Computed values

## Ga₄As₃P (Pmm2)
PBEsol results
hole mass (harmonic mean over directions): 0.106 m_e